## amorphous In-Ga-Zn oxide (In:Ga:Zn = 3:1:2), Zn atom (bonded to 4 O; 2.91 Å from the defect) at an O vacancy (charge +2; the missing O was bonded to 2 In, 1 Ga and 1 Zn; nearest metals In at 2.1 Å, In at 2.3 Å, Ga at 2.4 Å, Zn at 2.9 Å and Ga at 3.3 Å)
DFT (r2SCAN) results
remark: not checked against measurements; a learned potential made the glass; includes a lasting rearrangement of the glass; without the cell's charged background, about 0.2 eV higher per unit of positive charge; with the core hole its sign may differ
Zn 1s BE shift (initial state only) vs. mean Zn BE of the defect-free film: 0.13 eV
initial-state Zn 1s core-level binding energy shift relative to the same atom in the defect-free structure: 0.06 eV

## conversion of adsorbed CCHCH₂CHCCHCH₂CO and adsorbed oxygen into adsorbed CCHCH₂CHCCCH₂CO and adsorbed OH on Ir(111)
harmonic transition-state theory on RPBE//rev-vdW-DF2 results
remark: the barrier may be too low, as DFT didn't follow the whole path
log10 k_fwd (s⁻¹ per site, unit coverages) at 200 °C: 1.9
log10 k_fwd (s⁻¹ per site, unit coverages) at 300 °C: 4.0
log10 k_fwd (s⁻¹ per site, unit coverages) at 400 °C: 5.5
lg(k_rev/s⁻¹) at 300 °C, site-normalised, unit coverages: 3.0

## β-Si₃N₄, H-Al pair (Hᵢ–Al_Si), charge -1, spin 1/2, about Cs symmetry, nucleus: Si with 4 N at 1.73 to 1.74 Å, 2.74 Å from the atom with the most spin
hybrid DFT (HSE06) results
remark: this charge is never the stable one; the isotropic part lacks core polarization
Si-29 contact hyperfine constant: -2.11 MHz
²⁹Si anisotropic HFCC A_aniso (A∥ = A_iso + 2A_aniso): -0.48 MHz

## Se + Cs system (two neutral atoms in free space), lowest-energy electronic solution found
scalar-relativistic r²SCAN results
energy of the next electron configuration found above the lowest at 0.3 Å separation: 0.01 eV
energy of the next electron configuration found above the lowest at 0.5 Å separation: 0.20 eV
energy of the next electron configuration found above the lowest at 0.7 Å separation: 0.50 eV
energy of the next electron configuration found above the lowest at 1.1 Å separation: 0.67 eV
energy of the next electron configuration found above the lowest at 1.2 Å separation: 0.24 eV
energy of the next electron configuration found above the lowest at 1.3 Å separation: 0.18 eV

## the reaction SiF* → F* + Si* on Si-terminated NiSi2(111)
rev-vdW-DF2 results
remark: this method missed its lab check
forward barrier E_a,fwd, referenced to the adsorbed reactant: 0.45 eV

## Ti-alloyed polar Pca2₁ Hf₀.₅Zr₀.₅O₂ with Ti on 6.25% of cation sites, (111)-oriented film at 0% biaxial strain, single Hf₁₅Zr₁₅Ti₂O₆₄ special quasirandom structure
DFT (r2SCAN) results
remark: not checked against measurements
a-axis lattice constant: 5.266 angstrom
b-axis lattice constant: 5.029 angstrom
c lattice parameter: 5.062 angstrom

## gas-phase dissociative ionization e⁻ + Mo(CO)3(PMe3) → Mo(CO)3⁺ + PMe3 + 2 e⁻
PBE0-D3(BJ)//ωB97X-D3(BJ) results
remark: not checked against measurements
thermodynamic energy threshold E_thr at 0 K: 9.93 eV

## amorphous Ga-Zn-O with Ga:Zn = 1:2, O atom (neighbours Ga at 1.83 Å (which has 4 O), Zn at 1.87 Å (3 O), Zn at 1.97 Å (4 O); 2.94 Å from the defect) at an O vacancy (charge +1; the missing O was bonded to 1 Ga and 2 Zn; nearest metals Zn at 1.6 Å, Ga at 1.8 Å, Zn at 2.4 Å, Ga at 3.2 Å and Zn at 3.4 Å)
HSE06 on r²SCAN geometries results
remark: a learned potential made the glass; this form is never the stable one in HSE06
l = 0 component of the spin population in the atom's PAW augmentation sphere: 0.003 electrons
n_p↑ − n_p↓ within the atomic PAW sphere: 0.072 electrons

## 4H-SiC, interstitial P (Pᵢ), chemical potentials referenced to the elemental phases
rev-vdW-DF2 with HSE06 band edges results
remark: a lower state may be missing; not checked against measurements
formation energy with the Fermi level at midgap: 8.50 eV
favoured charge state with the Fermi energy at the middle of the band gap: 1 e

## gas-phase ion-pair formation e⁻ + GaMe(NHMe) → Ga(NHMe)⁺ + CH3⁻ + e⁻
B2GP-PLYP-D3(BJ)//ωB97X-D3(BJ) results
remark: not checked against measurements
thermodynamic energy threshold E_thr at 0 K: 9.01 eV

## Cu(100) with 3.9 F per nm² on its terrace, etch step *CuF + *F → CuF2(g) (the Cu is an adatom, and takes F from the terrace), 1.01 nm² cell
transition-state theory on RPBE//r²SCAN+rVV10 results
remark: not checked against measurements; a higher saddle may lie on the way; the products lie above the transition state
decimal logarithm of the rate constant for surmounting the barrier (s⁻¹) at T = 25 °C: 11.0
decimal logarithm of the rate constant for surmounting the barrier (s⁻¹) at T = 250 °C: 11.8
decimal logarithm of the rate constant for surmounting the barrier (s⁻¹) at T = 600 °C: 12.2

## a-In–Ga–Zn–O with cation ratio In:Ga:Zn = 1:1:4, O atom (bonded to 1 In, 1 Ga and 1 Zn; 3.31 Å from the defect) at an O vacancy (charge +2; the missing O was bonded to 1 In and 3 Zn; nearest metals In at 2.0 Å, Zn at 2.4 Å, Zn at 2.4 Å, Zn at 2.5 Å and Zn at 3.1 Å)
DFT (r2SCAN) results
remark: not checked against measurements; a learned potential made the glass; without the cell's charged background, about 0.2 eV higher per unit of positive charge; with the core hole its sign may differ
O 1s BE shift (initial state only) vs. mean O BE of the defect-free film: -0.42 eV
initial-state O 1s core-level binding energy shift relative to the same atom in the defect-free structure: 0.03 eV

## single Cu adatom on the W(110) surface whose outermost layer is one-quarter Al
r²SCAN+rVV10 results
remark: not checked against measurements; the added element's arrangement is assumed
adatom migration barrier for hopping in the most favourable direction: 0.501 eV

## amorphous In-Ga oxide (In:Ga = 1:1), O atom (bonded to 3 Ga; 2.83 Å from the defect) at an O vacancy holding one H (charge -1; as H on metal; the missing O was bonded to 2 In and 1 Ga; nearest metals Ga at 1.7 Å, In at 2.3 Å, In at 2.4 Å, Ga at 3.1 Å and In at 3.2 Å)
DFT (r2SCAN) results
remark: not checked against measurements; a learned potential made the glass; metals trap two of the electrons, and in HSE06 such forms are almost never as stable as charge +1; without the cell's charged background, about 0.2 eV higher per unit of positive charge; with the core hole its sign may differ
O 1s BE shift (initial state only) vs. mean O BE of the defect-free film: 0.77 eV
initial-state O 1s core-level binding energy shift relative to the same atom in the defect-free structure: -0.08 eV

## e + IrH₂F₂ → F + IrH₂F+ + 2e (dissociative ionization, gas phase)
PBE0-D3(BJ)//ωB97X-D3(BJ) results
remark: not checked against measurements
thermodynamic energy threshold E_thr at 0 K: 13.56 eV

## SiHCl₃ adsorbate on the Co/Si-terminated CoSi(100) facet
detailed balance with unit sticking on optB88-vdW//rev-vdW-DF2 results
remark: the same calculation in rev-vdW-DF2 missed its lab check on binding energies; a pose with a barely broken bond is lower; some starts fell apart, so it may be short-lived
log10 of the desorption rate constant in s⁻¹ at 200 °C: 4.6
log10 of the desorption rate constant in s⁻¹ at 300 °C: 6.6
log10 of the desorption rate constant in s⁻¹ at 400 °C: 8.0

## TiNCl* decomposition to TiCl* + N* on the mixed N–Ti termination of TiN(100)
rev-vdW-DF2 results
remark: this method puts whole depositions too far uphill
energy of reaction with all species adsorbed separately: 2.94 eV

## Zr(N(CH3)2)4 adsorbed on Si-terminated ZrSi2(021) (axes c < a < b)
r²SCAN+rVV10//rev-vdW-DF2 results
remark: the same calculation in rev-vdW-DF2 missed its lab check
adsorption energy (negative values indicate binding): -2.57 eV
ΔE_f [Zr(s), CH₄(g), NH₃(g), H₂(g) reference]: 4.18 eV

## a-In–Ga–Zn–O with cation ratio In:Ga:Zn = 3:1:1, H atom (neighbours Zn at 1.68 Å (which has 3 O), In at 1.83 Å (5 O); nearest O at 2.66 and 2.77 Å) at an O vacancy holding one H (charge -1; as H on metal; the missing O was bonded to 3 In; nearest metals In at 1.8 Å, In at 2.0 Å, In at 2.5 Å, Zn at 2.6 Å and In at 3.6 Å)
DFT (r2SCAN) results
remark: such values missed their lab check, which had only other elements; a learned potential made the glass; metals trap two of the electrons, and in HSE06 such forms are almost never as stable as charge +1
quadrupolar coupling C_Q(²H): 0.076 MHz
EFG asymmetry parameter η: 0.15

## gaseous W(OH)Cl4I
ωB97X-D3(BJ) results
molecular dipole moment: 2.00 D

## interstitial O in amorphous In-Ga-Zn oxide (In:Ga:Zn = 4:1:1), at a site where it rests at charge 0 as a peroxide ion, with O bonded to Ga at 1.89 Å, In at 2.26 Å, and O bonded to Zn at 1.98 Å, In at 2.21 Å, Ga at 2.21 Å, Fermi level at the conduction band minimum, against ½O2
HISS results
remark: a learned potential made the glass; not checked against measurements, and a related check on crystals missed; one site in one model; includes a lasting rearrangement of the glass
formation energy in charge state -2: -2.10 eV

## α-TeO2 in P41212, Sb on Te's site
DFT (r2SCAN) results
Sb–O nearest-neighbour bond length for charge +1: 1.89 angstrom
Sb displacement from the ideal lattice site, charge state +1: 0.40 angstrom

## reactant complex of the gas-phase abstraction Rh(MeCp)(chd) + H → Rh(cyclo[C(CH2)CHCHCHCH])(chd) + H2, doublet; chd: 1,3-cyclohexadiene
ωB97M-V//ωB97X-D3(BJ) results
remark: not checked against measurements
enthalpy at 298 K with respect to the infinitely separated reactants: -114.3 kJ mol⁻¹

## surface-bound IrH on IrSi (011) in the b < a < c axis setting, Si-terminated
rev-vdW-DF2 results
shortest Ir-Si distance (adsorbate Ir, surface Si): 2.25 angstrom
shortest iridium-iridium bond from adsorbate to surface: 2.68 angstrom
intramolecular Ir–H bond length of the adsorbed species: 1.62 angstrom

## the reaction CHCHCHCHCHCHO* + O* → CHCHCHCHCHCO* + OH* on Rh(111)
rev-vdW-DF2 results
remark: not checked against measurements
energy of reaction with all species adsorbed separately: -0.06 eV

## solution-phase equilibrium [La(OH)(H₂O)₇]²⁺ ⇌ [La(OH)₂(H₂O)₅]⁺ + H⁺ + H₂O (solvent: water)
LC-ωPBE-D3(BJ)/SMD//B3LYP-D4 with no outer waters and a literature proton hydration energy results
remark: the same calculation in ωB97M-V/SMD missed its lab check; the method's mean absolute error on like measurements is 4.1 log units
pKa value at 25 °C: 14.4

## (100) silicon with a 2×1 dimer reconstruction and every dimer atom singly H-terminated, etch step (*O)2(*SiH)SiH + HCl(g) → (*O)(*SiH)SiHCl + *OH (HCl breaking the Si-O back bond; O inserted in two of its back bonds), in-plane cell area of 1.18 nm²
rev-vdW-DF2//r²SCAN+rVV10 results
remark: not checked against measurements
ΔE_ads prior to reaction (< 0 when bound): -0.29 eV
reaction energy from separated reactants to product: -0.23 eV

## (111) surface of gold carrying 7.7 F per nm² on the terrace, etch step *AuF + *F → AuF2(g) (the Au is an adatom, and takes F from the terrace), cell area 1.16 nm²
r²SCAN+rVV10 results
QTAIM charge of the reacting F atom in the transition state: -0.58 e

## Ga segregated to the coincidence interface between Cu(111) and Ru(0001), one solute atom per 0.72 nm², with Ru strained -2.7% and -2.7% to fit a 13:12 surface-cell match at 16.1° rotation
DFT (PBEsol) results
remark: the same calculation in r2SCAN missed its lab check; an idealized interface, with no sites tried inside the Ru; the conductor would break within itself first
ΔW_sep per solute atom (Rice-Wang), solute on the Ru fracture surface, negative for embrittlement: 0.14 eV

## amorphous InGaZnO4, Ga atom (bonded to 4 O; 3.25 Å from the defect) at an O vacancy holding one H (charge -1; as H on metal; the missing O was bonded to 1 In and 3 Zn; nearest metals Zn at 1.7 Å, Zn at 1.9 Å, Zn at 2.6 Å, In at 3.1 Å and Ga at 3.3 Å)
DFT (r2SCAN) results
remark: such values missed their lab check; a learned potential made the glass; metals trap two of the electrons, and in HSE06 such forms are almost never as stable as charge +1
C_Q(⁷¹Ga): 29.4 MHz
EFG asymmetry parameter η: 0.13

## CHNC* → CH* + CN* on Ni(111)
optB88-vdW//rev-vdW-DF2 results
remark: not checked against measurements
energy of reaction with all species adsorbed separately: -0.71 eV

## the gas-phase dissociation RuI4 → RuI3 + I
B2GP-PLYP-D3(BJ)//ωB97X-D3(BJ) results
remark: not checked against measurements; includes a large, rough spin-orbit shift
bond strength (BDE, 0 K): 2.40 eV